Calculated properties

3C-SiC, Li_Si defect, uncharged, 3 unpaired e⁻ by HSE06 (partly with r²SCAN force constants) + T-matrix (remark: not checked against measurements; leaves out scattering by the defect's spin or reorientation; the change in the bonds probably reaches beyond the atoms calculated; from a small supercell, whose images affect the defect strongly) → lowest resonant phonon-scattering frequency (sharp or broad, from the scattering phase shifts) 6.7 THz